DFT results

Within r2SCAN shifted to the HSE06 gap, ZnGeAsP (Cc) is found to have a long-wavelength limit of the optical refractive index n∞ of 3.29, an electronic dielectric constant of 10.8, a refractive index at a wavelength of 589 nm of 3.94, a zero-frequency electronic birefringence Δn(0) of 0.038, a birefringence value (Δn) at λ = 589 nm of 0.120 and a threshold energy for direct absorption of 1 per micrometer of 1.81 eV.

Within r2SCAN+rVV10 shifted to the HSE06 gap, CaSnSe3 (R-3) is found to have a long-wavelength limit of the optical refractive index n∞ of 2.79, an electronic dielectric constant of 7.79, a refractive index at a wavelength of 589 nm of 3.55, a zero-frequency electronic birefringence Δn(0) of 0.071, a birefringence value (Δn) at λ = 589 nm of 0.061 and a threshold energy for direct absorption of 1 per micrometer of 1.85 eV.

Within r2SCAN shifted to the HSE06 gap, Rb2LiPdF6 (I4/mmm) is found to have a long-wavelength limit of the optical refractive index n∞ of 1.62, an electronic dielectric constant of 2.62, a refractive index at a wavelength of 589 nm of 1.65, a zero-frequency electronic birefringence Δn(0) of 0.035, a birefringence value (Δn) at λ = 589 nm of 0.033 and an Abbe number Vd of 18.

Na4OsH6 (R-3c) was studied in r2SCAN shifted to the HSE06 gap+SOC, where its long-wavelength limit of the optical refractive index n∞ equals 1.88, its electronic dielectric constant equals 3.53, its refractive index at a wavelength of 589 nm equals 1.95, its zero-frequency electronic birefringence Δn(0) equals 0.018, its birefringence value (Δn) at λ = 589 nm equals 0.022 and its Abbe number Vd equals 17.

TiSnSe3 (Pnma) was studied in r2SCAN+rVV10 shifted to the HSE06 gap, where its long-wavelength limit of the optical refractive index n∞ equals 3.81, its electronic dielectric constant equals 14.5, its refractive index at a wavelength of 589 nm equals 3.70, its zero-frequency electronic birefringence Δn(0) equals 0.420, its birefringence value (Δn) at λ = 589 nm equals 0.490 and its threshold energy for direct absorption of 1 per micrometer equals 0.77 eV.

CaCu(AsO4)(OH) (P212121) was studied in r2SCAN shifted to the HSE06 gap, where its long-wavelength limit of the optical refractive index n∞ equals 1.77, its electronic dielectric constant equals 3.15, its refractive index at a wavelength of 589 nm equals 1.80, its zero-frequency electronic birefringence Δn(0) equals 0.044, its birefringence value (Δn) at λ = 589 nm equals 0.050 and its Abbe number Vd equals 40. When it is measured, the refractive index is 1.831 (higginsite, single crystal, at 589 nm, middle principal value).

Within r2SCAN+rVV10 shifted to the HSE06 gap, RbKMoSe4 (P21/m) is found to have a long-wavelength limit of the optical refractive index n∞ of 2.56, an electronic dielectric constant of 6.54, a refractive index at a wavelength of 589 nm of 3.55, a zero-frequency electronic birefringence Δn(0) of 0.136, a birefringence value (Δn) at λ = 589 nm of 0.579 and a threshold energy for direct absorption of 1 per micrometer of 1.79 eV.

Within r2SCAN+rVV10 shifted to the HSE06 gap, Tl2PbBeCl6 (R3) is found to have a long-wavelength limit of the optical refractive index n∞ of 1.88, an electronic dielectric constant of 3.55, a refractive index at a wavelength of 589 nm of 1.93, a zero-frequency electronic birefringence Δn(0) of 0.057, a birefringence value (Δn) at λ = 589 nm of 0.061 and an Abbe number Vd of 25.

Within r2SCAN+rVV10 shifted to the HSE06 gap, Ag3VSe4 (P-43m) is found to have a long-wavelength limit of the optical refractive index n∞ of 2.59, an electronic dielectric constant of 6.70, a refractive index at a wavelength of 589 nm of 3.36, a threshold energy for direct absorption of 1 per micrometer of 2.04 eV, a calculated absorption onset energy minus bandgap of 0.47 eV and a threshold energy for direct absorption of 10 per micrometer of 2.24 eV.

Na2LiGaI4 (P2/m) was studied in r2SCAN+rVV10 shifted to the HSE06 gap, where its long-wavelength limit of the optical refractive index n∞ equals 2.10, its electronic dielectric constant equals 4.40, its refractive index at a wavelength of 589 nm equals 2.20, its zero-frequency electronic birefringence Δn(0) equals 0.031, its birefringence value (Δn) at λ = 589 nm equals 0.040 and its Abbe number Vd equals 15.

NaIn5Br6 (C2/m) was studied in r2SCAN+rVV10 shifted to the HSE06 gap, where its long-wavelength limit of the optical refractive index n∞ equals 2.54, its electronic dielectric constant equals 6.43, its refractive index at a wavelength of 589 nm equals 3.04, its zero-frequency electronic birefringence Δn(0) equals 0.327, its birefringence value (Δn) at λ = 589 nm equals 0.712 and its threshold energy for direct absorption of 1 per micrometer equals 1.76 eV.

InHf2(PO4)3 (R-3c) was studied in r2SCAN shifted to the HSE06 gap, where its long-wavelength limit of the optical refractive index n∞ equals 1.75, its electronic dielectric constant equals 3.07, its refractive index at a wavelength of 589 nm equals 1.78, its zero-frequency electronic birefringence Δn(0) equals 0.027, its birefringence value (Δn) at λ = 589 nm equals 0.025 and its Abbe number Vd equals 37.

alpha-C2H2O4 was studied in r2SCAN+rVV10 shifted to the HSE06 gap, where its long-wavelength limit of the optical refractive index n∞ equals 1.62, its electronic dielectric constant equals 2.63, its refractive index at a wavelength of 589 nm equals 1.64, its zero-frequency electronic birefringence Δn(0) equals 0.158, its birefringence value (Δn) at λ = 589 nm equals 0.163 and its Abbe number Vd equals 49.

Within r2SCAN shifted to the HSE06 gap, YCo(CN)6 (P63/mmc) is found to have a long-wavelength limit of the optical refractive index n∞ of 1.56, an electronic dielectric constant of 2.43, a refractive index at a wavelength of 589 nm of 1.58, a zero-frequency electronic birefringence Δn(0) of 0.024, a birefringence value (Δn) at λ = 589 nm of 0.026 and an Abbe number Vd of 38.

Within r2SCAN+U shifted to the HSE06 gap, Bi2ZnCoO6 (R3) is found to have a long-wavelength limit of the optical refractive index n∞ of 3.07, an electronic dielectric constant of 9.44, a refractive index at a wavelength of 589 nm of 2.62, a zero-frequency electronic birefringence Δn(0) of 0.112, a birefringence value (Δn) at λ = 589 nm of 0.186 and a threshold energy for direct absorption of 1 per micrometer of 1.11 eV.

Within r2SCAN+rVV10 shifted to the HSE06 gap, C30H34 (P-1) is found to have a long-wavelength limit of the optical refractive index n∞ of 1.89, an electronic dielectric constant of 3.58, a refractive index at a wavelength of 589 nm of 2.26, a zero-frequency electronic birefringence Δn(0) of 0.561, a birefringence value (Δn) at λ = 589 nm of 1.345 and a threshold energy for direct absorption of 1 per micrometer of 2.25 eV.